Calculated properties

When a recoil event initiated on the antimony sublattice of GaSb (gallium antimonide) (#216) (primary knock-on atom with 4 bonds to Ga, initial kinetic energy 13.1 eV, directed along [0.75 0.4 1], 54° from head-on with a bonded neighbor, aimed 1.4 Å wide of the Sb atom 4.1 Å ahead, one 144-atom simulation at 0 K) is calculated with r2SCAN molecular dynamics, the time of the highest potential energy is 232.6 fs, the distance of the struck atom from its site (at the highest potential energy) is 4.25 Å, the closest Ga-Ga approach in the cell is 2.15 Å, the closest Ga-Sb approach in the cell is 2.28 Å and the closest Sb-Sb approach in the cell is 2.49 Å.